Simulation summary

Crystal & Case & Functional & Remark & Reaction energy (electronic) [eV] & ΔG at 200 °C with each gas at 1 bar [eV] & ΔG at 300 °C with each gas at 1 bar [eV] & ΔG at 400 °C with each gas at 1 bar [eV] \\
\hline
reaction Rh(acac)(CO)2(g) + 1/2 H2(g) → Rh(s) + CH3CCH(g) + CH2CO(g) + 2 CO(g) + H2O(g) & acac: acetylacetonate & rev-vdW-DF2 & this method missed its lab check, putting depositions too far uphill & 4.47 & 1.53 & 0.97 & 0.42 \\
reaction Ru(acac)2(CO)2(g) + 4 Al(CH3)2Cl(g) + H2(g) → RuAl2(s) + 2 Al(CH3)Cl2(g) + 2 CH3CCC(CH3)O(g) + 2 CO(g) + 6 CH3(g) + 2 H2O(g) & acac: acetylacetonate & r²SCAN+rVV10//rev-vdW-DF2 & this method missed its lab check, putting depositions too far uphill & 14.35 & 7.79 & 6.57 & 5.35 \\
the reaction 3/2 NiAl(s) + Ni(CH2CHCH2)2(g) → 1/2 Ni5Al3(s) + 7/2 C(s) + 5/2 CH4(g) & - & r²SCAN+rVV10//rev-vdW-DF2 & this method missed its lab check, putting depositions too far uphill & -4.21 & -4.95 & -5.09 & -5.23 \\
reaction Mo((CH3)3CN)2(N(CH3)2)2(g) + NH3(g) → Mo(s) + 5 CH3NCH2(g) + 2 CH4(g) & - & r²SCAN+rVV10//rev-vdW-DF2 & this method missed its lab check, putting depositions too far uphill & 5.45 & 1.18 & 0.40 & -0.38 \\
reaction Co(acac)3(g) + Si2H6(g) → CoSi2(s) + 2 CH3CCH(g) + 3 CH2CO(g) + 3 CO(g) + 13/2 H2(g) & acac: acetylacetonate & rev-vdW-DF2 & this method missed its lab check, putting depositions too far uphill & 11.64 & 1.26 & -0.58 & -2.41 \\
the reaction Ru(dmbd)(CO)3(g) + 15/2 O2(g) → Ru(s) + 9 CO2(g) + 5 H2(g) & dmbd: 2,3-dimethylbutadiene & r²SCAN+rVV10//rev-vdW-DF2 & this method missed its lab check, putting depositions too far uphill & -28.99 & -32.47 & -33.05 & -33.64 \\
reaction 2 Ru(dmbd)(CO)3(g) + 3 SiH2I2(g) → Ru2Si3(s) + 6 C2H2(g) + 6 CO(g) + 7 H2(g) + 3 I2(g) & dmbd: 2,3-dimethylbutadiene & r²SCAN+rVV10//rev-vdW-DF2 & this method missed its lab check, putting depositions too far uphill & 23.41 & 10.47 & 8.16 & 5.84 \\
reaction 3 Rh(CH2CHCH2)3(g) + 8 SiH3Cl(g) → Rh3Si4(s) + 9 CH3CHCH2(g) + 4 SiCl2(g) + 15/2 H2(g) & - & r²SCAN+rVV10//rev-vdW-DF2 & this method missed its lab check, putting depositions too far uphill & -5.18 & -11.97 & -13.39 & -14.80 \\
the reaction Pt(CH2CHCH2)2(g) + 1/3 Si3H8(g) → PtSi(s) + 2 CH3CHCH2(g) + 1/3 H2(g) & - & r²SCAN+rVV10//rev-vdW-DF2 & this method missed its lab check, putting depositions too far uphill & -3.65 & -4.27 & -4.42 & -4.57 \\
reaction 4 RhSi(s) + RhCp(CO)2(g) → Rh5Si3(s) + SiO2(s) + 23/4 C(s) + 5/4 CH4(g) & - & rev-vdW-DF2 & this method missed its lab check, putting depositions too far uphill & -7.81 & -7.38 & -7.29 & -7.20 \\
reaction Mo((CH3)3CN)2(N(CH3)2)2(g) + 2 SiH3CH3(g) → MoSi2(s) + 2 CH3C(CH2)CH3(g) + 2 CH3NCH2(g) + 2 HCN(g) + 7 H2(g) & - & rev-vdW-DF2 & this method missed its lab check, putting depositions too far uphill & 6.40 & -1.24 & -2.56 & -3.90 \\
reaction 3 [Al(N(CH3)2)3]2(g) + 4 Ti(CH3)Cl3(g) → TiAl2(s) + 4 Al(N(CH3)2)2(CH3)(g) + 3 TiCl4(g) + 10 CH3NCH2(g) + 5 H2(g) & - & RPBE//rev-vdW-DF2 & this method missed its lab check, putting depositions too far uphill & 12.70 & -0.83 & -3.24 & -5.67 \\
reaction 1/2 [IrCl3]2(g) + 1/2 B2H6(g) → Ir(s) + BCl3(g) + 3/2 H2(g) & - & RPBE//rev-vdW-DF2 & this method missed its lab check, putting depositions too far uphill & -2.99 & -4.00 & -4.17 & -4.34 \\
reaction 1/4 Mo(s) + MoO2F2(g) → 3/4 MoO2(s) + 1/2 MoOF4(g) & - & RPBE//rev-vdW-DF2 & this method missed its lab check, putting depositions too far uphill & -0.26 & 0.34 & 0.46 & 0.58 \\
the reaction 4 IrAl(s) + [Al(N(CH3)2)3]2(g) → 6 AlN(s) + 4 Ir(s) + 3 C(s) + 9 CH4(g) & - & RPBE//rev-vdW-DF2 & this method missed its lab check, putting depositions too far uphill & -10.54 & -15.96 & -16.92 & -17.86 \\
the reaction 4 RhAl(s) + RhH(PF3)4(g) → 4 AlF3(s) + 2 Rh2P(s) + RhP2(s) + 1/2 H2(g) & - & rev-vdW-DF2 & this method missed its lab check, putting depositions too far uphill & -17.43 & -15.93 & -15.61 & -15.31 \\